Calculated properties

| crystal | symmetry | theory | mean distance from the Co site to its 10 nearest neighbours [Å] |
|---|---|---|---|
| Co₄GeSi₃ | P2₁ | r2SCAN | 2.500 |